formula  symmetry  system  method  remark  result
h-BN  P63/mmc  Al on B's site, at the measured lattice, charge 0, atom: B with 3 N at 1.43 to 1.50 Å, 2.7 Å from the defect  PBEsol ΔSCF on r²SCAN geometries  such values missed their lab check, which had only other elements  core-level B 1s binding-energy shift (relative to the perfect crystal) 0.70 eV
α-cristobalite SiO2(101) surface with 4.9 single silanol groups per nm²  -  B atom (bonded to 3 H, and to O of the surface) of intact adsorbed BH3, coverage 0.61 × 10¹⁴ cm⁻²  PBEsol ΔSCF on r²SCAN+rVV10 geometries  not checked against measurements  core-level B 1s binding-energy shift (relative to B bonded to 3 H in gaseous BH3) -3.12 eV